Simulation summary

Calculations on monoclinic InSbF₆ (C2/m) with HSE06 yield a theoretical direct gap Eg,dir of 4.770 eV.